With r2SCAN with HSE06 band edges, we obtain for Mg(La) in La3CuSiS7 in P63 (remark: further charges may be stable) a luminescence band width at room temperature for capture of an electron by the defect with charge 0 of 0.34 eV.